Computed values

formula & space group & case & theory & interatomic distance for the most elongated W–W neighbor pair under 27.5% tensile strain [angstrom] & interatomic distance for the most elongated W–W neighbor pair under 30% tensile strain [angstrom] \\
\hline
wolfram (W) & Im$\bar{3}$m, no. 229 & in tension along [221], other stresses relaxed & r²SCAN & 3.484 & 3.557 \\